Calculated properties

Calculations on an F atom (bonded to Si of the surface; F-surface Si 1.58 Å) of reacted SF6 (split into F2S (on N) and 4 × F (on Si)) on bare β-Si3N4 (0001) surface (surface coverage 0.67 nm⁻²) with r²SCAN+rVV10 (remark: the surface is metastable, as it has a lower form; other products may be lower) yield a vertical offset Δz from the highest non-H atom of the pre-adsorption surface of 1.0 Å.
Calculations on the aqueous conversion of [TeOF(OH)2]⁻ (seesaw, singlet) to [TeO2F]⁻ (trigonal pyramidal, singlet) (H₂O(l) used to balance the equation) with r²SCAN-D4/SMD//B3LYP-D4 with no outer waters (remark: not checked against measurements) yield a standard Gibbs energy change at 25 °C of 12.4 kJ/mol.
Calculations on tetragonal-phase (P4mm) PbTiO3(001) with SrO-terminated SrRuO3(001) top and bottom contacts shorted together (17 cation planes thick, ending in TiO2, cubic perovskite SrRuO3 strained to fit the film, abrupt single-domain model, with Nb in place of all the outermost cations at its top interface, polarized away from the top interface, at the interface that the polarization points away from) with r²SCAN+rVV10 (remark: not checked against measurements) yield an interface distance d from the film's terminal cations to the electrode's first atomic layer of 2.12 Å, a rumpling of the electrode's first atomic plane of 0.15 Å, a Q_Bader/A of the electrode's nearer half of 0.10 e/nm², an average atoms-in-molecules (AIM) charge q(O) of the film's outermost oxygen of -1.28 e and a greatest out-of-plane protrusion of the film's O atoms past its interfacial cation layer of 0.15 Å.
Calculations on He trapped at a vacancy of Si in Ti5Si3 (P63/mcm) with DFT (r2SCAN) (remark: not checked against measurements) yield a log10 of the vacancy concentration per host atom required to trap 50% of the He at 100 °C of -14.0, a log10 of the vacancy concentration per host atom required to trap 50% of the He at 400 °C of -8.2 and a log10 of the vacancy concentration per host atom required to trap 50% of the He at 800 °C of -5.5.
Calculations on MoCl5(ads) → MoCl4(ads) + Cl(ads) on Mo(321) at a Cl precoverage of 7.2 nm⁻² (A = 1.11 nm²) with harmonic transition-state theory on RPBE//rev-vdW-DF2 (remark: the layer rearranges into a higher form than its reference, and a lower one may exist; the barrier may be too high, as the path starts above the reactants' lowest state; no saddle was found on the path; the reactant is unbound in this method, so this means little) yield a lg(k_fwd/s⁻¹) at 200 °C of 8.6, a lg(k_fwd/s⁻¹) at 300 °C of 9.4 and a lg(k_fwd/s⁻¹) at 400 °C of 10.0.
With HSE06-D3//r²SCAN+rVV10, we obtain for SiMe3Cl adsorbed on fluorinated hexagonal La2O3(0001), with 15.0 F per nm² (molecularly adsorbed at 0.83 per nm²) (remark: not checked against measurements; one of several forms of this termination; the surface is metastable, as it has a lower form) an adsorption energy (negative if bound) of -0.81 eV.
With PBEsol on HSE06 geometries, we obtain for the yttrium-tantalum pair (Y_Hf–Ta_Hf) in ordered Hf0.5Zr0.5O2 (Pc, #7) (polar orthorhombic phase, Hf and Zr in alternate (001) planes, charge +1, spin 1/2, about C1 symmetry, nucleus: Hf with 7 O at 2.09 to 2.28 Å, 2.12 Å from the atom with the most spin) (remark: a lower, rearranged state exists; the isotropic part lacks core polarization) a ¹⁷⁷Hf Fermi contact hyperfine interaction of -13.4 MHz and an axial part (A∥ − A_iso)/2 of the ¹⁷⁷Hf hyperfine tensor of -0.34 MHz.
With r²SCAN with half a core hole, we obtain for an O atom (neighbours Ga at 1.86 Å (which has 4 O), In at 2.04 Å (5 O), In at 2.31 Å (5 O); 1.98 Å from the defect) at an O vacancy (charge +2; the missing O was bonded to 1 In and 2 Ga; nearest metals Ga at 2.2 Å, In at 2.2 Å, Ga at 2.8 Å, Zn at 3.0 Å and In at 3.1 Å) in amorphous mixed oxide of indium, gallium and zinc in the atomic proportions 2:3:1 (smeared by 1 eV, energy axis anchored to the peak position measured for ZnO) (remark: such values missed their lab check; a learned potential made the glass) an O K-edge absorption onset at a cross section of 0.25 Mb of 531.37 eV, an E_centroid (O K-edge XAS, 528–548 eV) of 538.66 eV, an O K-edge NEXAFS peak position (1st of 4) of 532.9 eV, an energy of the 2nd of 4 peaks in the O K-edge XANES of 539.1 eV, an O K-edge photoabsorption peak location (no. 3 of 4) of 541.4 eV and an energy of the 4th of 4 peaks in the oxygen K-edge X-ray absorption spectrum of 544.5 eV.
With PBEsol on r²SCAN geometries, we obtain for an added Ni atom in a-Nb2O5 (most stable site in each amorphous cell, cell-averaged) (remark: not checked against measurements; a learned potential made the glass; charge or spin leaves the guest in some cells; an electronic state is unsure; this method may prefer other sites) a (+2/0) level relative to the valence band maximum of 2.24 eV.
With harmonic transition-state theory on RPBE//rev-vdW-DF2, we obtain for the transfer of one hydrogen atom from SiH3N(CH3)2* to the surface, leaving SiH2N(CH3)2*, on CoSi(100) (Co/Si-terminated, 3.4 preadsorbed N(CH3)2/nm²) (A = 1.17 nm²) (remark: the layer rearranges into a higher form than its reference, and a lower one may exist; it may split as it lands; may be too fast, as any rise to the separated fragments isn't counted; the reactant is unbound in this method, so this means little) a lg(k_fwd/s⁻¹) at 200 °C of 12.4, a lg(k_fwd/s⁻¹) at 300 °C of 12.6 and a lg(k_fwd/s⁻¹) at 400 °C of 12.7.
Calculations on a C atom (in a molecule with no bond to the surface; bonded to 3 H and C; one of 2 alike) of intact adsorbed acetone on OH/H-terminated Si(100)-(2×1) (one of each per dimer, all OH on the same side of the dimer row) (surface coverage 0.85 nm⁻²) with PBEsol ΔSCF on r²SCAN+rVV10 geometries (remark: the surface is metastable, as it has a lower form; at best metastable, as a reacted form is lower) yield a BE(C 1s) relative to E_vac of the surface prior to adsorption (single-line experimental calibration) of 290.80 eV.
Calculations on Si-O bond breaking by acid hydrolysis (H3O⁺, aqueous) in the SiF3-OSiH3 cluster model of SiO2 (1 extra explicit H2O, etchant concentration 1 mol/L, stepwise via adduct) with ωB97M-V/C-PCM//B3LYP-D4 (remark: this method missed its lab check; with so few waters the barrier may be far off) yield a ΔG‡ at 25 °C (maximum rise in G from the reactants or any prior minimum) of 107.7 kJ/mol and a log10 of the per-bond transition state theory rate in s⁻¹ at 25 °C in 1 M etchant of -6.1.
Calculations on the fluorine-aluminum pair (F_O–Al_Mg) in MgO (minimum-energy configuration at every charge state) with hybrid DFT (HSE06) (remark: not checked against measurements) yield a change in defect formation energy at -1.5% volumetric strain under hydrostatic deformation, charge state 0 of 160 meV, a change in defect formation energy at +1.5% volumetric strain under hydrostatic deformation, charge state 0 of -160 meV, a ΔEf at -2% biaxial strain in the (001) plane, lowest-energy defect orientation, q = 0 of 23 meV, a ΔEf at +2% biaxial strain in the (001) plane, lowest-energy defect orientation, q = 0 of -421 meV, a formation energy at -1% strain under [110] uniaxial stress relative to the unstrained crystal, charge state 0, energetically most favourable orientation of 16 meV and a formation energy at +1% strain under [110] uniaxial stress relative to the unstrained crystal, charge state 0, energetically most favourable orientation of -130 meV.
With r²SCAN + harmonic transition-state theory, we obtain for a dangling bond on a Ga atom back-bonded to two As and one O, near the interface between Al2O3 and In0.5Ga0.5As(001) terminated by cations (0.5 Å into the In0.5Ga0.5As from interface 2, the lower cation-terminated (001) face of In0.5Ga0.5As against Al2O3, total charge -1, reaction: Ga-H → H in one of that atom's back bonds) (remark: one path at one site in one model; the bonds that change differ from those named; only H's modes are counted; no tunnelling; not checked against measurements) a KIE (kH/kD) of the forward reaction at 125 °C of 2.2, a KIE (kH/kD) of the forward reaction at 400 °C of 1.7, a KIE (kH/kD) of the reverse reaction at 125 °C of 2.3 and a KIE (kH/kD) of the reverse reaction at 400 °C of 1.8.
Calculations on an O atom (bonded to 2 Ga and 1 Zn; 2.76 Å from the defect) at an O vacancy with one H 2.8 Å away (charge -1; as H on metal; the missing O was bonded to 3 Ga; the metals nearest to the vacant site are Ga at 1.5 Å, Ga at 1.6 Å, Ga at 2.3 Å, Ga at 2.9 Å and Ga at 3.1 Å) in Ga-Zn-O in the amorphous phase (Ga:Zn at. ratio 5:1) with HSE06 on r²SCAN geometries (remark: such values missed their lab check; a learned potential made the glass; metals trap two of the electrons) yield a ¹⁷O quadrupolar coupling constant C_Q of 5.98 MHz.
Calculations on the gas-phase dissociative ionization e⁻ + GaMe2(tBu) → GaMe(tBu)⁺ + CH3 + 2 e⁻ with CCSD(T)//ωB97X-D3(BJ) (remark: not checked against measurements) yield a 0 K thermochemical threshold energy of 9.00 eV.
With PBEsol ΔSCF on HSE06 geometries, we obtain for an Al atom (bonded to 4 O at 1.76 to 1.83 Å; 2.7 Å from the defect's centre; 1.7 Å into the amorphous Al2O3 from the interface) at an O vacancy with added N (charge +4; spin moment 1 μB; 0.4 Å into the amorphous Al2O3 from the interface) in a stack of a-Al2O3/a-InGaZnO4 stack (remark: atoms' shifts narrowly missed their lab check; one small model of the interface; the mean of any spin-split line; includes a wider rearrangement of the stack; an unsure alignment; atoms move off their sites; the passivant doesn't stay bonded at the defect; the frozen core made Al's shifts 12% off in test molecules) an Al 2p binding energy shift relative to the average inside the defect-free amorphous Al2O3 of 1.67 eV.
With optB86b-vdW, we obtain for a vertical heterostructure of one SnSe2 monolayer on one polar α-In2Se3-type In2Te3 monolayer (2×2 on √3×√3R30° supercell, mismatch taken by the polar layer, difference toward-SnSe2 minus away-from-SnSe2 dipole) (remark: not checked against measurements; rough, as the gap is nearly or fully closed) a change in the electrostatic potential step ΔV (vacuum above minus vacuum below) of 1.285 V and a change in the average electrostatic potential at the SnSe2 atoms relative to that at the polar-layer atoms of 0.486 V.
With hybrid DFT (HSE06), we obtain for Co on Y's site in cubic Y2O3 (Ia-3) (on the Y site with 6 O neighbours at a mean 2.28 Å, net spin 3 μB at charge +1 and 4 μB at charge 0, in a metastable form at charge +1) (remark: the same atoms are lower as another defect; the host also self-traps holes; such barriers missed their lab check, and real ones can be far lower) a classical barrier to hole trapping by the defect in charge state 0, from configuration-coordinate curves of 0.02 eV and a ΔEb for h⁺ capture (Marcus), initial charge state 0 of 0.03 eV.
Calculations on Mg_2 cluster on monolayer MoSe2 (lowest-energy geometry found, no chemical reaction with the support) with r²SCAN+rVV10 (remark: this method missed its lab check) yield a per-atom dissociation energy of the supported cluster into isolated adatoms of 0.20 eV, an energy required to detach a single atom from the cluster onto the bare surface as an isolated adatom of 0.39 eV, a formation energy per metal atom (reference: bulk metal) of 1.19 eV and a mean adsorption energy per atom relative to free atoms (positive = exothermic) of 0.62 eV.
Calculations on the fluorine-arsenic pair (F_N–As_N) in GaN (charge +1, spin 1/2, about C1 symmetry, nucleus: Ga with 4 N at 1.93 to 1.95 Å, 5.1 Å from the atom with the most spin) with DD-PBE0 on HSE06 geometries (remark: this charge is never the stable one) yield a ⁶⁹Ga quadrupole coupling constant of -5.56 MHz and an atomic spin population (Voronoi partitioning) of 0.008 electrons.
Calculations on Sn(N(CH3)2)4 + Si2H6 → Sn(N(CH3)2)3(SiH3) + SiH3N(CH3)2 (silylation, gas phase) with PW6B95-D3(BJ)//ωB97X-D3(BJ) (remark: not checked against measurements) yield an enthalpy of reaction at 298 K of -68.9 kJ/mol.
Calculations on rutile GeO2 (P42/mnm) with Sn at 4.17% of the Ge positions and a dopant density of 1.5 × 10²¹ /cm³ (periodic neutral impurities, r2SCAN lattice of the undoped host, spin-orbit coupling neglected) with HSE06 on r²SCAN geometries (remark: not checked against measurements) yield a number of free carriers per dopant atom in the host bands of 0.00, a calculated undoped host band gap of 3.720 eV and a calculated bandgap from the top of the filled bands to the bottom of the empty bands in the doped cell, on the sampled k-mesh of 3.817 eV.
With r²SCAN with half a core hole, we obtain for an O atom (neighbours Ga at 1.82 Å (which has 4 O), In at 2.23 Å (5 O), In at 2.24 Å (5 O)) in In-Ga-O in the amorphous phase (In:Ga at. ratio 3:1) (defect-free, melt-quenched sample 3, broadened by 1 eV, energy scale aligned to the experimental peak of ZnO) (remark: such values missed their lab check; a learned potential made the glass) an O K-edge absorption onset at a cross section of 0.25 Mb of 531.46 eV, an E_centroid (O K-edge XAS, 528–548 eV) of 538.25 eV, an O K-edge NEXAFS peak position (1st of 4) of 533.9 eV, an energy of the 2nd of 4 peaks in the O K-edge XANES of 536.7 eV, an O K-edge photoabsorption peak location (no. 3 of 4) of 538.1 eV and an energy of the 4th of 4 peaks in the oxygen K-edge X-ray absorption spectrum of 542.1 eV.
With PBE0-D3(BJ) on r²SCAN+rVV10 geometries, we obtain for the reaction Si-O + H2S → Si-SH + H-O of one molecule with one Si-O bond in amorphous SiO2 network averaging 1/6 OH group per Si atom (model stoichiometry Si36O75H6) (for one representative 1.61 Å Si–O bond, attacked Si coordinated by 4 O, leaving O by 2 Si, Si–O–Si angle 156°) (remark: the glass is a bond-switching model) a calculated supercell bandgap at the Γ point prior to insertion of the molecule of 8.18 eV, a calculated band gap Eg of the simulation cell (Γ point, pre-reactive complex) of 6.03 eV, a calculated HOMO–LUMO gap of the transition-state cell at Γ of 7.18 eV and a calculated supercell band gap at Γ in the product state of 6.55 eV.
Calculations on a Cl atom (bonded to Si; accepting 2 H bonds from O; one of 2 alike) of intact adsorbed SiH2Cl2 on AlN(0001) surface with 3/4 of the topmost Al atoms terminated by OH and the remaining 1/4 by H2O (surface coverage 1.00 nm⁻²) with r²SCAN ΔSCF on r²SCAN+rVV10 geometries (remark: its lab check passed, but had no case like this; the slab has an unscreened polarization field; the surface is metastable, as it has a lower form; the slab's own field lowers the top's lines by roughly 0.55 eV against the substrate's; at best metastable, as a reacted form is lower; a bond of the surface opens) yield a BE(Cl 2p3/2) relative to E_vac of the surface prior to adsorption (single-line experimental calibration) of 203.18 eV.
Calculations on a shorted capacitor of tetragonal (P4mm) BaTiO3 (001) between Pt(001) electrodes (17 cation planes thick, ending in BaO, fcc Pt strained to fit the film, abrupt single-domain model, with La in place of all the outermost cations at its top interface, polarized away from the top interface, reached by spontaneous reversal from the opposite polarity) with PBEsol on r²SCAN+rVV10 geometries (remark: not checked against measurements) yield a shift of the top interface's electron barrier from the stoichiometric interface's (with the stoichiometric capacitor polarized the opposite way) of 0.01 eV.
With r²SCAN + transition-state theory, we obtain for a single N2 molecule in an interstitial position in amorphous 1:5 Ga-Zn oxide (mean of void-adjacent sites) (remark: a learned potential made the glass; not checked against measurements; a lower hop is often missed; one hop doesn't show how mobile it is) a log10 of the lowest-barrier hop rate per second for N2 migration, charge 0, at 100 °C of -7.0, a log10 of the lowest-barrier hop rate per second for N2 migration, charge 0, at 250 °C of -1.3 and a log10 of the lowest-barrier hop rate per second for N2 migration, charge 0, at 400 °C of 1.9.
With DFT (r2SCAN), we obtain for an O atom (bonded to 1 Ga and 2 Zn at 1.80 to 1.95 Å) in amorphous In-Ga-Zn oxide (In:Ga:Zn = 1:3:6) (defect-free, quenched sample 8) (remark: such values missed their lab check; a learned potential made the glass; the sign means little, as η is near 1) a ¹⁷O quadrupolar coupling constant C_Q of -3.12 MHz and an electric field gradient asymmetry parameter of 0.99.
Calculations on a Zn atom (with a share of the trapped electrons; neighbours O at 1.94, 2.08 and 2.32 Å; H at 1.75 Å; nearest metal Ga at 2.53 Å; 1.33 Å from the defect) at an O vacancy holding one H (charge -1; as H on metal; the missing O was bonded to 1 In, 1 Ga and 2 Zn; nearest metals Zn at 1.3 Å, Ga at 1.9 Å, Zn at 1.9 Å, In at 2.6 Å and Ga at 3.2 Å) in melt-quenched amorphous InGaZnO4 (quench rate 3 K/ps) with HSE06 on r²SCAN geometries (remark: such values missed their lab check; a learned potential made the glass; it may ionize in a larger cell; metals trap two of the electrons, and in HSE06 such forms are almost never as stable as charge +1) yield a C_Q(⁶⁷Zn) of -24.9 MHz and an electric field gradient asymmetry parameter of 0.32.
Calculations on a gain peak (mostly the C-H stretch of CH3 bonded to N; the 2nd highest in wavenumber of 3 such) in the infrared difference spectrum (after less before, reacting groups only, field normal to the surface, 20 cm-1 line width) of the step SiMe3* → SiMe2* + Me* (earlier: SiMe3(NMe2) dissociates at its bond to NMe2) on clean Ru(0001) surface (simulation cell of 1.0 nm²) with r²SCAN+rVV10 (remark: not checked against measurements; the product may have lower forms) yield a per-cell gain in infrared absorption intensity, given as that of one equally tall line of 1.8 km/mol.
With HSE06 on r²SCAN geometries, we obtain for an O atom (bonded to 1 In and 2 Ga; 3.62 Å from the defect) at an O vacancy holding one H (charge +1; as H on metal; the missing O was bonded to 1 In and 2 Ga; nearest metals Ga at 1.8 Å, Ga at 2.2 Å, In at 3.3 Å, In at 3.4 Å and Ga at 3.5 Å) in amorphous mixed oxide of indium, gallium and zinc in the atomic proportions 1:2:1 (remark: such values missed their lab check; a learned potential made the glass) a ¹⁷O quadrupolar coupling constant C_Q of 4.92 MHz.